First-principles data

* a-InGaZnO4 dosed with 7.7 HCl per nm², starting from the bare surface, recoil ejection of GaCl from the surface, kick along the outward normal to the group GaCl as a whole with ligands that it shared with its neighbours, which has 3 Ga-O, 1 Ga-Cl and 1 Cl-Zn bonds to the surface and whose Ga lies 4.11 Å below the highest atom, 1.16 nm² cell at 0 K, one trajectory after a recoil of 12.54 eV: r2SCAN molecular dynamics (remark: may be off, as the trajectory didn't conserve energy well; a learned potential made the glass) angle of departure from the surface normal as the recoiling GaCl2(OH) comes clear 39 degrees, E_∥ of GaCl2(OH) as it clears the surface 0.48 eV, rovibrational kinetic energy of GaCl2(OH) as it clears the surface 1.44 eV, E_k(slab) when the GaCl2(OH) gets clear of the surface 3.91 eV, greatest atomic displacement in the substrate at the instant the recoiling GaCl2(OH) escapes 4.53 angstrom